{"formula": "B2Ti", "sg": "P6/mmm", "case": "vacancy-mediated migration of Ta, replacing titanium, with a titanium-site vacancy as its partner", "xc": "RPBE on r2SCAN geometries", "remark": "not checked against measurements; activation energies built on it missed their lab check", "migration barrier within the (001) plane [eV]": 7.35, "upper-bound activation energy for migration in three dimensions [eV]": 10.33, "energy of the highest solute–vacancy exchange transition state above the lowest-energy solute–vacancy pair [eV]": 7.35}
{"formula": "zinc blende AsB", "case": "diffusion of the Zr_B-v_B complex, path: the lowest for long-range travel, charge -2", "xc": "PBEsol", "remark": "not checked against measurements", "diffusion energy barrier [eV]": 2.38}
{"formula": "Si3Ti5", "sg": "P63/mcm", "case": "vacancy-mediated migration of Be, replacing titanium, with a titanium-site vacancy as its partner", "xc": "r2SCAN", "remark": "not checked against measurements; an upper bound; activation energies built on it missed their lab check", "migration barrier E_m (∥ [001]) [eV]": 2.51, "upper-bound activation energy for migration in three dimensions [eV]": 2.91, "energy of the highest solute–vacancy exchange transition state above the lowest-energy solute–vacancy pair [eV]": 1.18}
{"formula": "diffusion of the pair of substitutional Ti and a vacancy on Ni sites in bulk CsCl-type NiAl", "xc": "PBEsol", "remark": "not checked against measurements", "energy barrier for migration [eV]": 2.73}
{"formula": "NV", "sg": "P-6m2", "case": "vacancy-mediated migration of Sn, replacing nitrogen, with a nitrogen-site vacancy as its partner", "xc": "r2SCAN", "remark": "not checked against measurements; a structure wasn't relaxed in its final electronic state; an upper bound; activation energies built on it missed their lab check", "migration barrier within the (001) plane [eV]": 3.81, "upper-bound activation energy for migration in three dimensions [eV]": 4.12, "energy of the highest solute–vacancy exchange transition state above the lowest-energy solute–vacancy pair [eV]": 2.22}
{"formula": "CoSi2", "sg": "Fm-3m", "case": "diffusion of interstitial In", "xc": "PBEsol on r2SCAN geometries", "remark": "not checked against measurements", "barrier to long-range 3D migration [eV]": 2.53, "formation energy of the highest transition state for In migration, referenced to bulk In [eV]": 5.71, "energy cost of the true interstitial over the most stable form, where it replaces a host atom on its site [eV]": 1.43, "interstitial migration energy E_m along a path that never takes a substitutional site [eV]": 2.71}
{"formula": "WC", "sg": "P-6m2", "case": "Zr migration by the vacancy mechanism, on W's site, paired with a vacancy of W", "xc": "RPBE on r2SCAN geometries", "remark": "not checked against measurements; activation energies built on it missed their lab check", "migration barrier within the (001) plane [eV]": 3.79, "upper-bound activation energy for migration in three dimensions [eV]": 3.79, "energy of the highest solute–vacancy exchange transition state above the lowest-energy solute–vacancy pair [eV]": 1.92}
{"formula": "OsAl", "sg": "Pm-3m", "case": "Ti migration by the vacancy mechanism, on Al's site, paired with a vacancy of Al", "xc": "optB86b-vdW on r2SCAN geometries", "remark": "not checked against measurements; activation energies built on it missed their lab check", "barrier to long-range 3D migration [eV]": 4.18, "energy of the highest solute–vacancy exchange transition state above the lowest-energy solute–vacancy pair [eV]": 4.18}